Within DFT (PBE), YSc2AlN4 (space group No. 123) (remark: without LO-TO splitting) is found to have a highest-frequency Γ mode without LO–TO splitting of 768 1/cm.
zinc-blende Si0.5Ge0.5 ((110) biaxial strain, ε_∥ = +3.6%, ε_⊥ = 0) was studied in PET-MAD-S 1.6 (machine-learned potential), where its strain energy per atom equals 31.62 meV/atom and its average in-plane stress (σ_xx + σ_yy)/2 (tensile > 0) equals 6.032 GPa.
YSc2N3 (space group P-3m1) was studied in DFT-LDA, where its B_0 equals 207 GPa.
Within GW (G₀W₀@PBE), ZrO2 (space group No. 137) is found to have a calculated smallest direct gap of 5.594 eV. When ZrO2 (tetragonal, P42/nmc) is measured, the smallest direct gap is 5.87 eV (film, nanostructure, 5 nm layers in Al2O3 nanolaminate, Al2O3 absorption subtracted, optical transmission and reflection).
Zr8O13 (space group No. 148) was studied in r2SCAN meta-GGA, where its calculated smallest direct gap equals 0.853 eV.
Within HSEsol, SbGaAl2N4 (space group No. 6) is found to have a calculated band gap E_g of 0.6 eV.
HfSeTe (space group P-6m2) (on the lattice of MoSeTe) was studied in r2SCAN meta-GGA, where its density of states within about 0.2 eV of the Fermi energy equals 0.647 states/eV per atom.
In5AlN6 (space group Pmm2) was studied in DFT (PBE), where its lattice parameter a equals 3.479 angstrom, its lattice constant b equals 10.53 angstrom, its unit cell dimension c equals 4.931 angstrom, its density ρ equals 6.301 g cm⁻³ and its average nearest-neighbor distance equals 2.088 angstrom.
TaInS2 (space group No. 187) was studied in PET-OMAD-S (machine-learned potential), where its E_form equals -1.0 eV atom⁻¹.
Within DFT-LDA, GaAlNAs (space group No. 156) ((0001)-plane biaxial strain: -1%) is found to have a strain energy per atom of 2.017 meV/atom and an average in-plane stress (σ_xx + σ_yy)/2 (tensile > 0) of -2.009 GPa.
Within DFT (PBEsol), Ba2ZrSnO6 (space group No. 123) is found to have a m_e* of 0.39 m₀.
Co6Zn2BN (space group No. 123) was studied in MACE-MPA-0 (machine-learned potential), where its G_H equals 84.80 GPa, its VRH-averaged elastic modulus E equals 223.1 GPa, its C11 equals 359.5 GPa, its C12 equals 120.7 GPa, its C13 equals 125.7 GPa and its C33 equals 352.3 GPa.
Ti3V3Al2C4 (space group No. 164) was studied in PET-MAD-S 1.6 (machine-learned potential), where its E_form equals -0.8 eV atom⁻¹.
ordered In0.5Ga0.5P0.5As0.5 (space group No. 1) (P1-ordered, unlike-pair fraction 58%) was studied in PBE+D3 (remark: doubtful: it includes the strain energy of another functional's geometry), where its ΔE vs. I212121 order equals -1.920 meV/atom.
Within r2SCAN meta-GGA, a sheet of GaS (on the lattice of GaSe) is found to have a conduction band minimum below the vacuum level of 4.3 eV.
Within PW91, TaNb3C2N2 (space group Pmm2) (-2.25% biaxial strain in the (100) plane) (remark: doubtful: the k-mesh, or the interpolation on it, may be too coarse) is found to have a density of states within about 0.2 eV of the Fermi energy of 0.440 states/eV per atom.